DFT-r2SCAN gives cubic lead titanium oxide (started as Pmmm) a computed smallest direct gap of 1.909 eV.